crystal & space group & case & method & remark & result \\
\hline
SnSi2Ge3 & Imm2 & +1% uniaxial strain along [001], other dimensions held & GFN1-xTB (tight binding) & - & lowest zone-center optical phonon frequency (negative if imaginary) 53.35 1/cm \\
TiTaAl$_{2}$ & Cmmm, #65 & - & MACE-MPA-0 (machine-learned potential) & - & lowest zone-center optical phonon frequency (negative if imaginary) 104.4 1/cm \\
BiScAl2O6 & P21/c & - & SevenNet-0+D3(BJ) (machine-learned potential) & - & lowest zone-center optical phonon frequency (negative if imaginary) -67.08 1/cm \\
ordered W$_{0.5}$Mo$_{0.5}$S$_{2}$ & - & atomically thin sheet, strained +2.25% along both in-plane axes & LDA & - & lowest zone-center optical phonon frequency (negative if imaginary) 139.0 1/cm \\
RuNiSi2 & P21 & - & MACE-MPA-0+D3(BJ) (machine-learned potential) & - & lowest zone-center optical phonon frequency (negative if imaginary) 130.2 1/cm \\
ZrSn$_{3}$S$_{8}$ & R-3m, #166 & uniaxially strained by -0.8% along [0001] & PET-OMat-S (machine-learned potential) & - & lowest zone-center optical phonon frequency (negative if imaginary) 14.87 1/cm \\
HfTa$_{2}$NbC$_{4}$ & R3m, #160 & - & PET-MAD-S 1.6 (machine-learned potential) & - & lowest zone-center optical phonon frequency (negative if imaginary) 86.53 1/cm \\
Y$_{2}$InN$_{3}$ & Immm, #71 & - & PBE & - & lowest zone-center optical phonon frequency (negative if imaginary) 99.49 1/cm \\
ordered Cd$_{0.5}$Zn$_{0.5}$Te & P3m1, #156 & - & PBEsol & - & lowest zone-center optical phonon frequency (negative if imaginary) 30.46 1/cm \\
CuZn$_{2}$O$_{3}$ & I-4m2, #119 & - & MACE-MPA-0 (machine-learned potential) & - & lowest zone-center optical phonon frequency (negative if imaginary) 87.26 1/cm \\
Sr$_{3}$Mn$_{2}$O$_{5}$Br$_{2}$ & I4/mmm, #139 & - & MACE-MPA-0 (machine-learned potential) & doubtful: it relaxed to a cell whose proportions differ from the given one's by over 8% & lowest zone-center optical phonon frequency (negative if imaginary) 41.17 1/cm \\
ordered Ge$_{0.75}$Sn$_{0.25}$ & P-6m2, #187 & - & PBE & - & lowest zone-center optical phonon frequency (negative if imaginary) 35.39 1/cm \\
Al2AsSb & R3m & +0.8% biaxial strain in the (10-10) plane & PBEsol & - & lowest zone-center optical phonon frequency (negative if imaginary) 57.12 1/cm \\
ordered AlSe$_{0.75}$S$_{0.25}$ & P3m1, #156 & (0001)-plane biaxial strain: +1.6% & PBE+D3(BJ) & - & lowest zone-center optical phonon frequency (negative if imaginary) 24.57 1/cm; mean high-frequency relative permittivity 6.529; directionally averaged long-wavelength refractive index 2.555 \\
MoSe$_{2}$ & - & atomically thin sheet, -2.4% in-plane uniaxial strain perpendicular to the shortest lattice vector & PBEsol & - & lowest zone-center optical phonon frequency (negative if imaginary) 167.5 1/cm \\
Y$_{2}$Ga$_{3}$N$_{5}$ & I4/mmm, #139 & lattice fixed to that of Y$_{2}$Sc$_{3}$N$_{5}$ & MACE-MPA-0 (machine-learned potential) & - & lowest zone-center optical phonon frequency (negative if imaginary) -318.6 1/cm \\